Computed values

DFT (PBEsol) predicts that a (110) superlattice of perovskite SrTiO3 and SrHfO3 (3 and 1 cation planes in turn, stress-free, space group P21) (remark: not checked against measurements) has a lowest zone-center optical phonon (80-atom cell, no LO-TO splitting) of 36 cm-1 and a highest zone-center optical phonon (80-atom cell, no LO-TO splitting) of 858 cm-1. DFT (PBEsol) predicts that C-alloyed SrZrO$_{3}$ perovskite with 1 C on the Zr sublattice per 8 formula units (P1, fully optimized at zero pressure) (remark: not checked against measurements) has a lowest zone-center optical phonon (40-atom cell, no LO-TO splitting) of 52 cm-1 and a highest zone-center optical phonon (40-atom cell, no LO-TO splitting) of 1399 cm-1. DFT (PBEsol) predicts that rutile TiO$_{2}$ with 2 Sc_Ti and 1 V_O per 24-f.u. cell (energetically preferred among sampled configurations, mechanically free, P1 structure) (remark: not checked against measurements) has a lowest zone-center optical phonon (71-atom cell, no LO-TO splitting) of 28 cm-1 and a highest zone-center optical phonon (71-atom cell, no LO-TO splitting) of 846 cm-1.